Computed values

Q: What does ωB97M-V//ωB97X-D3(BJ) give for the gas-phase dissociation ZrMe(OMe)⁺ → ZrMe + OCH3⁺ (rearranged) (remark: not checked against measurements; a ground state's spin is unsure)?
A: The dissociation energy (T = 0 K) is 6.22 eV.

Task: estimate the ωB97M-V/C-PCM//B3LYP-D4 result for Ga(OH)₂(H₂O)–NHGa(OH)₂(H₂O) + H2O (aqueous Ga–N cleavage assisted by NH₃, GaN cluster model) (3 further explicit waters, etchant at 1 mol/L, hydrolysis) (remark: this method missed its lab check; the metal has fewer neighbors than in many solids, so may react far more easily than its film; the metal may hold too few waters; ωB97M-V's barriers on metals are below measured ones; forms with a further bridge, which can be much lower, were left out).
Answer: Gibbs free energy barrier at 25 °C (largest rise from the reactants or any preceding minimum) 54.1 kJ mol⁻¹ and lg(k/s⁻¹) per bond from Eyring theory at 25 °C and c(etchant) = 1 mol/L 3.3